Calculated properties

formula & symmetry & system & theory & remark & result \\
\hline
palladium tin telluride PdSnTe$_{3}$ & Pnma & - & r2SCAN+rVV10 & - & E$_{form}$ -0.26 eV atom⁻¹ \\
rubidium hafnium zirconium nitride RbHf$_{7}$Zr$_{2}$N$_{10}$ & R$\bar{3}$m & - & r²SCAN & - & volume per atom 12.5 Å3/atom \\
NiGd$_{4}$Si$_{3}$O$_{13}$ & P6$_{3}$ & - & HSE06 & - & computed electronic band gap 5.03 eV \\
CsRbW3Tc3Sb3Se3 & P21/m & - & r2SCAN+rVV10 & - & E$_{form}$ -0.40 eV atom⁻¹ \\
Al$_{5}$O$_{3}$N$_{3}$ & P31m & - & r²SCAN & - & volume per atom 11.4 Å3/atom \\
magnesium gallium telluride MgGa$_{2}$Te$_{4}$ & I$\bar{4}$ & (101) surface & r2SCAN+rVV10 & may be polar & E$_{surf}$ 0.50 J m-2 \\
lanthanum copper antimonide La$_{6}$Cu$_{5}$Sb$_{8}$ & I$\bar{4}$ & - & r²SCAN & - & E$_{form}$ -0.99 eV atom⁻¹ \\
Hf3ZnC2 & P63/mmc & - & r²SCAN & - & computed electronic band gap 0.00 eV \\
BaB$_{2}$S & P4/mmm & - & r²SCAN & - & magnetization M 0.00 Bohr magnetons per atom \\
PdMgTeO$_{6}$ & P$\bar{3}$1c & - & NEVPT2 & - & position of the ³T_2(³F) band of Ni²⁺ 0.78 eV; Ni²⁺ ³A_2 → ³T_1(F) transition energy 1.34 eV; Ni²⁺ ³A_2 → ³T_1(P) transition energy 3.04 eV \\
SrPdS2 & I41/amd & - & r²SCAN & - & volume per atom 21.3 Å3/atom \\
B$_{15}$PN$_{16}$ & C2/m & - & HSE06+D3 & - & E$_{form}$ -1.25 eV atom⁻¹ \\
Ca8Sb4H2IBr & I422 & - & r²SCAN & - & volume per atom 32.0 Å3/atom \\
Nb$_{2}$Ba$_{2}$O$_{5}$N & Pmma & - & r²SCAN & - & surface energy γ of the lowest-energy face in its most stable termination 0.67 J m-2; work function Φ for the most stable facet and termination 1.09 eV \\
WSi$_{2}$N$_{4}$ & P6$_{3}$/mmc & C$_\text{N}$ defect & the study of a defect (r2SCAN+rVV10, against HSE06's band edges) & - & formation energy of the defect with the Fermi level at mid-gap, under growth conditions that favour it 1.17 eV \\
NbMg$_{6}$Sb$_{2}$N$_{9}$ & C2/m & - & HSE06 & - & computed electronic band gap 2.82 eV \\
cesium tellurate (Cs$_{2}$TeO$_{4}$) & Pnma & - & r2SCAN+rVV10 & - & density 4.73 g/cm^3; decomposition energy (negative if stable) -93 meV atom⁻¹; cohesive energy 3.79 eV atom⁻¹ \\
scandium hafnium nitride Sc$_{3}$Hf$_{2}$N$_{4}$ & C2/m & (101) surface & r²SCAN & - & WF 2.90 eV \\
intermetallic YNi$_{4}$In & P6$_{3}$mc & - & r²SCAN & - & shear modulus 57 GPa; Young modulus 152 GPa \\
Zr2Pd9Hg & P4/mmm & - & r²SCAN & - & magnetization M 0.00 Bohr magnetons per atom \\
tricobalt boride (Co$_{3}$B) & I$\bar{4}$ & - & r²SCAN & - & bulk elastic modulus 251 GPa \\
vanadium platinum carbide V$_{4}$Pt$_{2}$C$_{3}$ & P$\bar{3}$m1 & (0001) surface, sites: 2 & the study of adsorption in the RPA (on RPBE's orbitals and structures) & - & RPA energy of CO bound to a single surface atom minus that at its lowest-energy other site -0.33 eV \\
zinc titanium vanadium nitride ZnTiV$_{2}$N$_{2}$ & P6$_{3}$/mmc & - & r²SCAN & - & density 6.12 g/cm^3; cohesive energy 5.34 eV atom⁻¹; Fermi-level density of states 0.307 per eV per atom \\
thallium copper vanadium selenide Tl$_{2}$CuVSe$_{4}$ & C2 & - & an optimally tuned hybrid (PBE-based) & - & tuned fraction of short-range exact exchange 20.9 %; quadratic spread of the Wannier function used to tune the functional 4.48 Å² \\